Calculated properties

When Li2 Se3 Si1 (Cc, #9) is calculated with PBEsol, the calculated band gap is 2.56 eV.
We ran HSE06 on ZrGe2C3 (Imm2) and found that its calculated band gap is 1.58 eV.
We ran HSE06 on the barium scandium gold telluride BaScAuTe₃ (Cmcm, #63) and found that its calculated band gap is 0.93 eV.
We ran B1WC on ScAl4P5 (I-4) and found that its calculated band gap is 2.58 eV.